HSE06 on r2SCAN+rVV10 geometries predicts that Sc:ZrO2 in the antipolar Pbca phase, 6.25 cation% Sc, with compensating V_O on 1.56% of O sites (film constrained in plane to the (111) net of the polar phase, biaxially strained by 0%, own lowest-energy orientation, alloy modeled by one Zr30Sc2O63 SQS) (remark: not checked against measurements) has a highest occupied level relative to that of the polar Pca2_1 film, aligned at the anions of -0.11 eV and a conduction band minimum relative to that of the polar Pca21 film (aligned at the anions) of -0.04 eV. r2SCAN+rVV10 gives bis(ethylcyclopentadienyl)ruthenium adsorbed on a full inhibitor layer of aniline (bound by aniline + OH* → C6H6N* + H2O; 2.3 per nm²) on m-ZrO2(-111) hydroxylated with 4.5 bridging OH nm⁻² (surface cell area 1.33 nm²) (remark: not checked against measurements) a molecular adsorption energy, E(surface + molecule) − E(surface) − E(molecule) of -1.02 eV. PBEsol predicts that the band of the bend of OH bonded to Si (mixed with the motion of the slab's own bonds; the higher in wavenumber of 2 such; 3 modes per cell) at the reacting site before the step Mo(CO)6 → Mo(CO)5* + CO on hydroxylated (101) face of α-cristobalite SiO2 with 4.9 OH nm⁻² present as single silanols (1.6 nm² surface cell) (remark: not checked against measurements; rough, from few k-points) has a sum of the two in-plane components of the infrared intensity per cell of 250 km/mol. transition-state theory on r2SCAN+rVV10 predicts that the reaction MoCl5 → MoCl4* + Cl* at a full inhibitor layer of aniline (bound by aniline → C6H6N* + ½ H2; 3.4 per nm²) on bare WC(0001), ending in W (0.88 nm² cell, gas at 10 Pa) (remark: not checked against measurements; each molecule is taken to wait as the bound ion; from a constrained structure, not a true saddle; the adsorbed precursor is ionized, so this holds only at about one per cell; the top may be a constrained point on the way into the layer; with estimated vibrations) has an Arrhenius activation energy of the reaction from the adsorbed state at 400 °C of 0.92 eV, a base-10 logarithm of the Arrhenius A factor for reaction from the adsorbed precursor state in s⁻¹ at 400 °C of 11.0 and a decadic logarithm of the rate coefficient in s⁻¹ for reaction out of the adsorbed state at 400 °C of 4.1. rev-vdW-DF2 predicts that MoF6 adsorbed on Mo(110) already carrying 7.1 F adatoms per square nanometre (supercell area of 1.12 nm²) (remark: the layer rearranges into a higher form than its reference, and a lower one may exist; an adsorbed state may be short-lived) has a closest F(ads)–Mo(surf) contact of 2.10 angstrom and a r_max(Mo–F), adsorbate-internal bonds of 2.06 angstrom. ωB97X-D3(BJ) predicts that the reactant complex for gas-phase oxidative addition of HCl to RhCl(CO) to give RhHCl2(CO) (triplet electronic state) has a ΔS with respect to the free reactants at 298 K and 1 bar of -107.2 J/(mol K), a net charge of the first reactant fragment from Hirshfeld population analysis of -0.05 e and a net spin population on the first reactant fragment of 1.93. r2SCAN+rVV10 with spin–orbit coupling predicts that an isolated F adatom on a free-standing β-As monolayer (remark: such values missed their lab check) has an acceptor level (0/-1) above Ev of 1.00 eV, an acceptor level (0/-1) below Ec of 0.80 eV and a (0/-1) charge transition level relative to the vacuum level of -4.55 eV. r2SCAN+rVV10//rev-vdW-DF2 gives adsorbed SiCl3I on Si-terminated NiSi2(111) (remark: the same calculation in rev-vdW-DF2 missed its lab check on binding energies) a harmonic ΔG_ads at 200 °C, 10 Pa of 0.77 eV, a harmonic ΔG_ads at 300 °C, 10 Pa of 1.02 eV and a harmonic ΔG_ads at 400 °C, 10 Pa of 1.27 eV. PBEsol on r2SCAN geometries gives a copper-on-zirconium substitution (Cu_Zr) in hexagonal zirconium diboride (P6/mmm, no. 191) (remark: not checked against measurements; may not be converged with the cell's size) a defect formation energy of dissolved Cu, chemical potentials fixed by bulk Cu and bulk Zr of 5.08 eV. r2SCAN-D4/SMD//B3LYP-D4 predicts that Ge–Si bond cleavage in GeHF2-SiH3 (a cluster model of SiGe) by F⁻ in aqueous solution (3 added explicit waters, c(etchant) = 1 mol/L, along the associative path) (remark: this method missed its lab check; no saddle was found, so a constrained structure stands in for it; in ωB97M-V/SMD it lies below a neighboring minimum, so is no barrier from that side) has a Gibbs free energy of the first transition state (Ge-F bond formation) relative to the separated reactants at 25 °C of 31.9 kJ/mol. LDA on r2SCAN+rVV10 geometries predicts that Sr_Hf–V_O complex at the 180° (010) domain wall in orthorhombic Pca2_1 HfO2 (tetragonal distortion in phase across the boundary, polar layers not offset, net charge 0, pair at nonpolar parent coordinates (0, 0, 0) and (0.25, -0.25, 0.25), O site of coordination number 3, 53 Å² of boundary per pair) (remark: not checked against measurements; the defect partly reverses its neighbours; the defect changes its form as the wall passes) has an abs(ΔE) between the two domains of 0.968 eV. ωB97M-V//ωB97X-D3(BJ) gives the gas-phase ion-pair formation e⁻ + GeF4(OH2) → GeF3(OH2)⁺ + F⁻ + e⁻ (remark: not checked against measurements) an Eth (thermochemical, 0 K) of 9.56 eV.